Compound	Symmetry	Case	Functional	Calculated smallest direct gap [eV]
Hg1 Mg2 S4 Zn1 (112̄0) surface	P3m1	d_slab = 6.0 Å	HSEsol	3.137
PdTl2F6	Fm-3m	-	HSE03	3.450
Li2 N2 Ti1 (112̄0) surface	P3̄m1	d_slab = 9.1 Å	HSE12s	2.719
Cu2 K1 Na1 Te2 (112̄0) surface	P3̄m1	d_slab = 11.0 Å	HISS	2.554